DFT results

With PET-MAD-S 1.6+D3(BJ) (machine-learned potential), we obtain for monoclinic Cl4I2Li3Na3 (P2/m) a VRH shear modulus G of 15.85 GPa and a VRH-averaged elastic modulus E of 40.16 GPa. With DFT (LDA), we obtain for the (11-20) face of rhombohedral CoGeNiSi3 (R3m) (7.7 Å slab) an electron work function of 5.0 eV. Calculations on a Pb(Sb) center (site 1 of 3) in a sheet of BiSb3Se2Te4 (1 out of 6) with PET-OMat-S (machine-learned potential) yield a substitution energy of -0.3 eV. With SCAN, we obtain for the (110) face of clausthalite (PbSe) (6.6 Å slab) (remark: doubtful: it includes the strain energy of another functional's geometry) a surface energy γ of 0.6 J/m2.